*SiHCl → *SiCl + *H on Mo5Si3(110) (Si-terminated) by optB88-vdW//rev-vdW-DF2 (remark: not checked against measurements) => surface reaction energy ΔE, each adsorbate in its own cell -0.17 eV
reaction RhO(EtCp)* → Rh(EtCp)* + O* on Rh(111) by optB88-vdW//rev-vdW-DF2 (remark: this method puts whole depositions too far uphill) => surface reaction energy ΔE, each adsorbate in its own cell -0.25 eV